DFT results

orthorhombic GaAl3N3P (Amm2, #38), -1.5% uniaxial strain along [010], other dimensions held
functional: HSE06
theoretical smallest direct gap: 0.480 eV

PNO2F6 (C2/m), at 3 GPa
functional: r²SCAN+D3(BJ)
lowest optical phonon at the zone centre (negative if imaginary): 59.90 cm⁻¹